bare C54-TiSi2(001), reaction MoCl5 → MoCl4* + Cl* at a full inhibitor layer of ethanol (bound by EtOH → C2H5O* + H*; 5.1 per nm²), 1.57 nm² cell; r2SCAN+rVV10 (remark: the inhibitors move aside, over an unknown barrier; the slab has a lower form); QTAIM charge of the reacting Ti atom at the transition state 1.49 e; QTAIM charge of the reacting Si atom at the transition state -0.47 e; QTAIM charge of the reacting Mo atom at the transition state 1.26 e; QTAIM charge of the reacting Cl atom at the transition state -0.59 e